Simulation summary

Within HSE06 (partly with r2SCAN force constants) + T-matrix and Boltzmann transport, In replacing C (In_C) in 4H-CSi [No. 186] (4H, C(h) site, charge state +1, 2 unpaired electrons, free-carrier scattering neglected, directionally averaged) (remark: the same calculation in r2SCAN missed its lab check on dopants that give free carriers; the defect's scattering is probably a little low; leaves out scattering by the defect's spin or reorientation; from a small supercell, whose images affect the defect strongly) is found to have a κ_L at 300 K with 1 × 10¹⁷ defects/cm³ of 467 W/mK, a lattice thermal conductivity at 300 K for a defect concentration of 1 × 10¹⁸ cm⁻³ of 438 W/mK, a κ_L at 300 K with 1 × 10¹⁹ defects/cm³ of 311 W/mK and a κ_L at 300 K with 1 × 10²⁰ defects/cm³ of 126 W/mK.